First-principles data

Compound & Symmetry & Case & Method & Remark & Result \\
\hline
triclinic ordered Hf0.875Zr0.125N & P-1 & neutral Hf vacancy (site 1 of 4), calculated in a cell of 32 atoms & r2SCAN+D3(BJ)-ATM & - & average DOS within approximately ±0.4 eV of the Fermi level 0.248 states/eV per atom \\
monoclinic Ba2Ir3O8 & C2/m & Cl on the O site (site 2 of 3), 1 of 16 replaced & OFR2 & doubtful: the average over energy may be far from the value at the Fermi level itself, and can even change the other way & average DOS within approximately ±0.4 eV of the Fermi level 0.418 states/eV per atom \\
tetragonal rubidium copper trifluoride & P4/mbm & neutral F vacancy (6-fold site), calculated in a cell of 30 atoms & r²SCAN & - & average DOS within approximately ±0.4 eV of the Fermi level 0.318 states/eV per atom \\
monoclinic NbVC & C2/m & - & HSEsol & - & average DOS within approximately ±0.4 eV of the Fermi level 0.328 states/eV per atom \\
monoclinic IrPd3Ni4Si8 & Cm & - & vdW-DF-C09 & - & average DOS within approximately ±0.4 eV of the Fermi level 0.299 states/eV per atom \\
trigonal YScSe2 & P-3m1 & neutral antisite Sc on the Se sublattice, calculated in a cell of 36 atoms & TM & - & average DOS within approximately ±0.4 eV of the Fermi level 0.727 states/eV per atom \\
hexagonal ScInAl & P-6m2 & neutral Al vacancy, calculated in a cell of 36 atoms & HSE06 & - & average DOS within approximately ±0.4 eV of the Fermi level 0.365 states/eV per atom \\
CdSn3Se4 & P4/mmm & Bi substituting for Sn (site 2 of 2), 1 in 12 & HSE06 & - & average DOS within approximately ±0.4 eV of the Fermi level 0.161 states/eV per atom \\
La2NiRuO6 & P21/c & - & PBEsol & - & average DOS within approximately ±0.4 eV of the Fermi level 0.430 states/eV per atom; near-E_F spin polarization -61.91 %; largest single-site spin moment (m_max) 1.492 μB \\
Pd6SnBi2 & Cm & As substituting for Sn, 1 in 4 & r²SCAN & - & average DOS within approximately ±0.4 eV of the Fermi level 0.357 states/eV per atom \\
tetragonal Hf2RhNiCu2Al2 & P-4m2 & - & vdW-DF3-opt2 & - & average DOS within approximately ±0.4 eV of the Fermi level 0.520 states/eV per atom \\
tetragonal Pt3Al & P4/mbm & Na on the Al site, 1 of 8 replaced & rev-vdW-DF2 & - & average DOS within approximately ±0.4 eV of the Fermi level 0.612 states/eV per atom \\
monoclinic HfTiMo2N2 & Pm & - & AM05 & - & average DOS within approximately ±0.4 eV of the Fermi level 0.464 states/eV per atom \\
Nb13Rh3 & Amm2 & Ag substituting for Rh (next to 12 Nb and 2 Rh), 1 in 6 & N12 & - & average DOS within approximately ±0.4 eV of the Fermi level 0.893 states/eV per atom \\
Pd4CuSn & C2/m & neutral Pd vacancy (next to 2 Cu, 7 Pd and 3 Sn), 36-atom cell & r²SCAN & - & average DOS within approximately ±0.4 eV of the Fermi level 0.419 states/eV per atom \\
cubic NiBiSe & P2_13 & - & HISS & - & average DOS within approximately ±0.4 eV of the Fermi level 0.355 states/eV per atom \\
cubic Zr3V3C & Fd-3m & Sn on the vanadium site (site 2 of 2), 1 of 12 replaced & r²SCAN & - & average DOS within approximately ±0.4 eV of the Fermi level 1.158 states/eV per atom \\
cubic CrAg7 & Fm-3m & neutral Ag vacancy (next to 12 Ag), calculated in a cell of 32 atoms & PBEsol & - & average DOS within approximately ±0.4 eV of the Fermi level 0.309 states/eV per atom; near-E_F spin polarization -2.96 %; net spin magnetization integrated over the cell 17.66 μB; largest single-site spin moment (m_max) 3.931 μB \\
RuCoNi2Al4 & P4/mmm & Ir substituting for Ru, 1 in 4 & LDA & - & average DOS within approximately ±0.4 eV of the Fermi level 0.463 states/eV per atom; net spin magnetization integrated over the cell 0.004 μB; largest single-site spin moment (m_max) 0.002 μB \\
tetragonal ordered Sc3In0.5Ga0.5 & P4/mmm & neutral Ga vacancy, calculated in a cell of 32 atoms & PBEsol & doubtful: the average over energy may be far from the value at the Fermi level itself, and can even change the other way & average DOS within approximately ±0.4 eV of the Fermi level 1.467 states/eV per atom \\
cubic Ta2MoOs & Fm-3m & - & revTPSS & - & average DOS within approximately ±0.4 eV of the Fermi level 0.315 states/eV per atom \\
trigonal BaSi2 & P-3m1 & W substituting for Ba, 1 in 9 & PBEsol & - & average DOS within approximately ±0.4 eV of the Fermi level 0.467 states/eV per atom \\
La2Zn2In3 & P21/m & Au substituting for Zn, 1 in 8 & r²SCAN & doubtful: the average over energy may be far from the value at the Fermi level itself, and can even change the other way & average DOS within approximately ±0.4 eV of the Fermi level 0.471 states/eV per atom \\
trigonal Pd7Cu4Ga & P-3m1 & Pt on the Pd site (next to 6 Cu and 8 Pd), 1 of 21 replaced & r2SCAN+SOC & doubtful: the average over energy may be far from the value at the Fermi level itself, and can even change the other way & average DOS within approximately ±0.4 eV of the Fermi level 0.583 states/eV per atom \\